First-principles data

Q: What does rev-vdW-DF2 give for a 2 QL α-In$_{2}$Se$_{3}$ film (octahedral sides in, tetrahedral sides out) sheared from AbBcA BaCcB to AbBcA CbAaC stacking order (+4% equibiaxial strain, bottom-up stacking notation, uppercase anions) (remark: not checked against measurements; rough, as the gap is nearly or fully closed)?
A: The change in the electrostatic potential step (vacuum above minus below) is -62.8 mV and the switchable 2D polarization (half the magnitude of the change in the vertical dipole per area) is 0.278 pC/m.